First-principles data

- Al2AsSb (C222): PET-OMat-S (machine-learned potential) volume 26.7 Å³/atom